Hf3Cu4Zn2 (C2/m) by DFT (r2SCAN) => absorption cross section per particle volume (C_abs/V) for a small sphere immersed in water, 400 to 700 nm 16 μm²/μm³, absorption cross section per particle volume (C_abs/V) for a small sphere immersed in water, 700 to 1350 nm 5.3 μm²/μm³
Y3AgAl8 (R3m) by DFT (r2SCAN) => absorption cross section per particle volume (C_abs/V) for a small sphere immersed in water, 400 to 700 nm 12 μm²/μm³, absorption cross section per particle volume (C_abs/V) for a small sphere immersed in water, 700 to 1350 nm 4.6 μm²/μm³
Zr6RuAl2 (P-62m) by DFT (r2SCAN) => absorption cross section per particle volume (C_abs/V) for a small sphere immersed in water, 400 to 700 nm 13 μm²/μm³, absorption cross section per particle volume (C_abs/V) for a small sphere immersed in water, 700 to 1350 nm 5.4 μm²/μm³
Zn₃Ga₂Al₃ (Immm) by DFT (r2SCAN) => absorption cross section per particle volume (C_abs/V) for a small sphere immersed in water, 400 to 700 nm 3.2 μm²/μm³, absorption cross section per particle volume (C_abs/V) for a small sphere immersed in water, 700 to 1350 nm 1.2 μm²/μm³
CaLa₂Mg₅ (I4/mmm) by DFT (r2SCAN) => absorption cross section per particle volume (C_abs/V) for a small sphere immersed in water, 400 to 700 nm 21 μm²/μm³, absorption cross section per particle volume (C_abs/V) for a small sphere immersed in water, 700 to 1350 nm 5.5 μm²/μm³
SrAuAl₂ (Cmcm) by DFT (r2SCAN) => absorption cross section per particle volume (C_abs/V) for a small sphere immersed in water, 400 to 700 nm 20 μm²/μm³, absorption cross section per particle volume (C_abs/V) for a small sphere immersed in water, 700 to 1350 nm 5.8 μm²/μm³
CaPd3V4O12 (R-3) by r²SCAN+U => absorption cross section per particle volume (C_abs/V) for a small sphere immersed in water, 400 to 700 nm 10 μm²/μm³, absorption cross section per particle volume (C_abs/V) for a small sphere immersed in water, 700 to 1350 nm 6.5 μm²/μm³
Ti₅ZnSb₃ (P6₃/mcm) by DFT (r2SCAN) => absorption cross section per particle volume (C_abs/V) for a small sphere immersed in water, 400 to 700 nm 17 μm²/μm³, absorption cross section per particle volume (C_abs/V) for a small sphere immersed in water, 700 to 1350 nm 5.3 μm²/μm³
Nb₂Pt₉Ga (P4/mmm) by DFT (r2SCAN) => absorption cross section per particle volume (C_abs/V) for a small sphere immersed in water, 400 to 700 nm 7.1 μm²/μm³, absorption cross section per particle volume (C_abs/V) for a small sphere immersed in water, 700 to 1350 nm 3.0 μm²/μm³
Ti₂S (Pnnm) by DFT (r2SCAN) => absorption cross section per particle volume (C_abs/V) for a small sphere immersed in water, 400 to 700 nm 14 μm²/μm³, absorption cross section per particle volume (C_abs/V) for a small sphere immersed in water, 700 to 1350 nm 4.7 μm²/μm³
YZn₂Sn (P4/mmm) by DFT (r2SCAN) => absorption cross section per particle volume (C_abs/V) for a small sphere immersed in water, 400 to 700 nm 12 μm²/μm³, absorption cross section per particle volume (C_abs/V) for a small sphere immersed in water, 700 to 1350 nm 3.8 μm²/μm³
ScZrAl₄ (F4̄3m) by DFT (r2SCAN) => absorption cross section per particle volume (C_abs/V) for a small sphere immersed in water, 400 to 700 nm 12 μm²/μm³, absorption cross section per particle volume (C_abs/V) for a small sphere immersed in water, 700 to 1350 nm 3.0 μm²/μm³